First-principles data

1. hexagonal LuTi3N4 (space group P63/mmc, no. 194): r2SCAN bulk modulus 263 GPa
2. tetragonal ZrCo2P2 (space group I4/mmm, no. 139): MACE-MPA-0 (machine-learned potential) bulk modulus 200 GPa
3. monoclinic TaV3Co4Ge4 (space group Pm, no. 6): MACE-MPA-0 (machine-learned potential) bulk modulus 199 GPa
4. tetragonal NiPtCo6 (space group P4/nmm, no. 129): SevenNet-0 (machine-learned potential) bulk modulus 196 GPa
5. La3Pd2 (space group I4/mmm): PBEsol bulk modulus 44 GPa
6. tetragonal CrFe5Al2 (space group I4/mmm, no. 139): r2SCAN (remark: doubtful: it relaxed to a cell whose proportions differ from the given one's by over 8%) bulk modulus 153 GPa
7. rhombohedral Mg3Al2Se6 (space group R3, no. 146): PET-OMAD-S (machine-learned potential) bulk modulus 32 GPa
8. cubic Rb2TlAuH6 (space group Fm-3m, no. 225): PET-MAD-S 1.6 (machine-learned potential) bulk modulus 25 GPa
9. hexagonal KYS2 (space group P63/mmc, no. 194): r2SCAN bulk modulus 47 GPa
10. ScPtCu2 (space group P4/mmm): SevenNet-0 (machine-learned potential) (remark: doubtful: it relaxed to a cell whose proportions differ from the given one's by over 8%) bulk modulus 110 GPa
11. trigonal dititanium carbide (space group P-3m1, no. 164): GFN1-xTB (tight binding) bulk modulus 206 GPa
12. trigonal RbLiHfF6 (space group P312, no. 149), on the lattice of RbLiTiF6: PET-MAD-S 1.6 (machine-learned potential) bulk modulus 42 GPa
13. monoclinic WHf3S4Se4 (space group Cc, no. 9): PET-MAD-S 1.6 (machine-learned potential) bulk modulus 44 GPa
14. tetragonal ordered Mg0.25Zn0.5Hg0.25S (space group I-4, no. 82): PET-MAD-S 1.6+D3(BJ) (machine-learned potential) bulk modulus 68 GPa
15. hexagonal Ta4InSnC2 (space group P-6m2, no. 187): PBEsol bulk modulus 187 GPa
16. Sn2Ge3Se2Te3 (space group R-3m): PET-OMat-S (machine-learned potential) bulk modulus 46 GPa
17. hexagonal La3CuPbS7 (space group P63, no. 173): PBEsol bulk modulus 60 GPa
18. tetragonal Y2Pd3ZnSi4 (space group P-4m2, no. 115): PBEsol bulk modulus 136 GPa
19. orthorhombic YCuAlGa (space group Cmc21, no. 36): PBEsol bulk modulus 94 GPa
20. orthorhombic Fe2PtNiSi4 (space group Amm2, no. 38): PET-OMat-S (machine-learned potential) bulk modulus 178 GPa
21. CuCo2Ni (space group I-4m2): LDA bulk modulus 242 GPa
22. tetragonal titanium(IV) sulfide (space group P42/nmc, no. 137): rVV10 bulk modulus 25 GPa; vs measured: TiS2 (P-3m1): bulk modulus = 45.9 GPa
23. rhombohedral Hg3Zn4Te7 (space group R3m, no. 160), R3m order with 43% unlike pairs: Stillinger-Weber (force field) bulk modulus 49 GPa
24. CaLa2HfO6 (space group R-3): MACE-MPA-0 (machine-learned potential) bulk modulus 92 GPa
25. rhombohedral AgRh2CoAl4 (space group R-3m, no. 166): MACE-MPA-0 (machine-learned potential) bulk modulus 162 GPa
26. rhombohedral Na4CaBi2 (space group R-3m, no. 166): PET-MAD-S 1.6 (machine-learned potential) bulk modulus 23 GPa
27. trigonal W2RuCo2Si4 (space group P3m1, no. 156): PBEsol bulk modulus 216 GPa
28. monoclinic Mo2Ru7Co3 (space group Pm, no. 6): PBEsol bulk modulus 313 GPa
29. tetragonal WCu8 (space group I4/mmm, no. 139): PET-OMat-S (machine-learned potential) bulk modulus 160 GPa
30. orthorhombic Sc4SnSe3 (space group Cmmm, no. 65), on the lattice of Sc4GeSe3: PET-OMat-S (machine-learned potential) bulk modulus 91 GPa
31. tetragonal TiCo4Ge6 (space group I-42m, no. 121): PET-OMat-S (machine-learned potential) bulk modulus 138 GPa
32. SrScAgTe3 (space group Cmcm): PBEsol bulk modulus 44 GPa